Simulation summary

CuYCa<sub>2</sub>S<sub>4</sub> (space group Pnma); r2SCAN; volume: 22.5 Å³/atom
Nb<sub>3</sub>NdO<sub>9</sub> (space group Pna2<sub>1</sub>); r2SCAN; volume: 12.0 Å³/atom
Sc4Se3SCl4 (space group Pm); r²SCAN+D4; volume: 25.0 Å³/atom
PtKCsTe<sub>2</sub>Se (space group P-1); r²SCAN+rVV10; volume: 36.0 Å³/atom